Calculated properties

atomic H adsorbed on Si-terminated tetragonal MoSi₂(112) precovered with 4.8 H per nm², surface cell area 1.65 nm²
functional: optB88-vdW//rev-vdW-DF2
remark: the same calculation in rev-vdW-DF2 missed its lab check on clean surfaces
formation energy with H₂(g) as the reference state: -0.23 eV

Me-amd adsorbed on Al/Cu-terminated θ-CuAl2(101), Me-amd: N,N'-dimethylacetamidinate
functional: RPBE//rev-vdW-DF2
remark: the same calculation in rev-vdW-DF2 missed its lab check
formation energy taking CH₄(g), NH₃(g) and H₂(g) as reference states: 4.65 eV

CH3CHI adsorbed on Ru(0001) precovered with 2.9 PF3 per nm², 1.02 nm² cell
functional: r2SCAN+rVV10//rev-vdW-DF2
remark: the same calculation in rev-vdW-DF2 missed its lab check on clean surfaces; an adsorbed state may be short-lived
formation energy taking CH₄(g), HI(g) and H₂(g) as reference states: 1.92 eV
adsorption energy penalty vs. the clean surface (positive = weaker binding): -0.01 eV

cyclo[CCCH₂CH₂CH(O)CCH₂CH] surface species on iridium (100)
functional: RPBE//rev-vdW-DF2
remark: the same calculation in rev-vdW-DF2 missed its lab check
formation energy taking H₂O(g), CH₄(g) and H₂(g) as reference states: 9.97 eV

adsorbed Al(CH₃)₂ on Al-terminated RuAl(100) carrying 13.0 pre-adsorbed F per nm², surface cell area 1.07 nm²
functional: rev-vdW-DF2
remark: this method missed its lab check on clean surfaces; the surface itself rearranges
formation energy referenced to solid Al and gas-phase CH₄ and H₂: -1.09 eV

Rh(CH₂CHCH)/Rh(100)
functional: r2SCAN+rVV10//rev-vdW-DF2
remark: the same calculation in rev-vdW-DF2 missed its lab check
formation energy referenced to solid Rh and gas-phase CH₄ and H₂: 2.99 eV